Na2SrP4O12 (space group P4/nbm), valence-band holes by HSE06 + spin-orbit coupling -> Seebeck coefficient at 900 K (doping 1e+18 per cm³) 754 μV/K, Seebeck coefficient at 900 K (doping 1e+19 per cm³) 556 μV/K, Seebeck coefficient at 900 K (doping 1e+20 per cm³) 359 μV/K, Seebeck coefficient at 900 K (doping 1e+21 per cm³) 175 μV/K
ZrGeSe3S (space group Cmc21), mobile electrons by HSE06 + spin-orbit coupling -> Seebeck coefficient at 900 K (doping 1e+18 per cm³) -679 μV/K, Seebeck coefficient at 900 K (doping 1e+19 per cm³) -486 μV/K, Seebeck coefficient at 900 K (doping 1e+20 per cm³) -290 μV/K, Seebeck coefficient at 900 K (doping 1e+21 per cm³) -105 μV/K